{"formula": "BaCa3Se4", "sg": "P-6m2", "xc": "r²SCAN", "remark": "the crystal is unstable", "reaction energy for release of solid selenium [eV per Se atom]": 4.45}
{"formula": "chalcopyrite copper aluminum diselenide", "xc": "r²SCAN", "reaction energy for release of solid selenium [eV per Se atom]": 1.02, "first-step mass loss due to Se release [%]": 12.7}
{"formula": "Na3PaSe4", "sg": "P2/c", "xc": "r2SCAN+rVV10", "reaction energy for release of solid selenium [eV per Se atom]": 1.72, "first-step mass loss due to Se release [%]": 6.4}
{"formula": "La3PSe5Th", "sg": "P21/m", "xc": "r2SCAN+rVV10", "remark": "the crystal is unstable", "reaction energy for release of solid selenium [eV per Se atom]": 1.46}
{"formula": "K3Sr2Bi3Se8", "sg": "R-3m", "xc": "r2SCAN+rVV10", "remark": "the crystal is unstable", "reaction energy for release of solid selenium [eV per Se atom]": 1.05}
{"formula": "TlYSe2", "sg": "R-3m", "xc": "r²SCAN", "reaction energy for release of solid selenium [eV per Se atom]": 1.94, "first-step mass loss due to Se release [%]": 8.8}
{"formula": "CuLuRaSe3", "sg": "P21/m", "xc": "r²SCAN", "remark": "the crystal is unstable", "reaction energy for release of solid selenium [eV per Se atom]": 0.86}
{"formula": "CuKSe3Zr", "sg": "Cmcm", "xc": "r2SCAN+rVV10", "reaction energy for release of solid selenium [eV per Se atom]": 1.42, "first-step mass loss due to Se release [%]": 12.2}
{"formula": "Al3SbSe4", "sg": "P21/m", "xc": "r2SCAN+rVV10", "remark": "the crystal is unstable", "reaction energy for release of solid selenium [eV per Se atom]": 1.04}
{"formula": "Ca2P2Se6", "sg": "P21/c", "case": "species: Se", "xc": "r²SCAN", "reaction energy for release of solid selenium [eV per Se atom]": 0.32, "first-step mass loss due to Se release [%]": 51.3}
{"formula": "GaInSe3", "sg": "R3m", "xc": "r2SCAN+rVV10", "remark": "the crystal is unstable", "reaction energy for release of solid selenium [eV per Se atom]": 0.71}